First-principles data

CeOSe (space group No. 216) by GGA-PBEsol => formation energy -1.85 eV/atom
tetragonal LaOCl (space group P4/nmm) by r²SCAN => lowest optical phonon at the zone centre (negative if imaginary) 115.0 cm⁻¹, mean electronic relative permittivity 4.038, long-wavelength refractive index (mean over directions) 2.010, birefringence (extraordinary less ordinary index) -0.059
Ni3Pd3InSn (space group No. 25) by AM05 (remark: doubtful: it includes the strain energy of another functional's geometry) => formation energy 0.18 eV/atom
Ce2SbBi (space group R-3m) by PET-OMat-S (machine-learned potential) => shear modulus (Hill average) 22.18 GPa, Young's modulus (Hill average) 58.82 GPa, elastic constant C11 84.69 GPa, elastic constant C12 37.92 GPa, elastic constant C13 47.36 GPa, elastic constant C33 73.07 GPa
Ni4SiGe3 (space group No. 6), +0.8% equibiaxial strain in (010) by GGA-PBE (remark: doubtful) => energy relative to the unstrained cell 0.876 meV/atom
delafossite CuRhO2 (space group R-3m), +1.6% uniaxial strain along [1-100] by r²SCAN => mean transverse strain -0.435 %
SrSnO3 (space group No. 74) by GGA-PBEsol => energy relative to the Pm-3m structure -45.32 meV/atom
ZrGe2SiO8 (space group No. 65), +1.6% equibiaxial strain in (001) by GGA-PBEsol => energy relative to the unstrained cell 5.119 meV/atom, mean in-plane stress, positive in tension 5.446 GPa